a coherent epitaxial Pd film on Al(111) was studied in rev-vdW-DF2 (remark: the same calculation in r2SCAN+rVV10 missed its lab check on wetting), where its per-atom energy of deposited monolayer 1 relative to the unstrained bulk metal (negative if the film wets the substrate) equals -0.74 eV, its per-atom energy of added monolayer 2 with the unstrained bulk metal as zero equals 0.11 eV, its per-atom energy of added monolayer 3 with the unstrained bulk metal as zero equals 0.10 eV, its γ(1 ML/substrate) − γ(bare substrate), with μ_metal = E_bulk equals -1.67 J m-2, its average energy per atom to desorb the whole first monolayer as free atoms equals 4.76 eV and its energy per atom to bury the first monolayer beneath the top substrate layer equals -0.58 eV. gaseous BH2(CF3)⁺ (doublet, cation of: (trifluoromethyl)borane) was studied in ωB97X-D3(BJ), where its B partial atomic charge (Hirshfeld) equals 0.44 e, its per-atom H Hirshfeld charge equals 0.05 e, its total Hirshfeld charge of the CF₃ fragment equals 0.46 e, its Hirshfeld spin density on B equals 0.29, its Hirshfeld atomic spin population of each H equals 0.04 and its Hirshfeld spin density on the CF3 group equals 0.64.